| Formula | Symmetry | Method | Result | experimental value |
|---|---|---|---|---|
| rhombohedral Co4Ga3Sn | R-3m | r2SCAN | mass density 9.29 g/cm^3; energy above the convex hull of competing phases 96 meV atom⁻¹; E_coh per atom 3.88 eV per atom; DOS at EF 0.28 per eV per atom | - |
| alpha-lead tetrafluorostannate | P4/nmm | r²SCAN+rVV10 | mass density 7.12 g/cm^3; energy above the convex hull of competing phases -6 meV atom⁻¹; E_coh per atom 4.21 eV per atom | density 6.57 g/cm³ (tetragonal, X-ray density) |
| trigonal Be35IrO36 | P3m1 | r2SCAN | mass density 3.54 g/cm^3; energy above the convex hull of competing phases 95 meV atom⁻¹; E_coh per atom 6.19 eV per atom | - |
| trigonal Mo32TeS63 | P3m1 | r²SCAN+rVV10 | mass density 4.95 g/cm^3; energy above the convex hull of competing phases 2 meV atom⁻¹; E_coh per atom 5.02 eV per atom | - |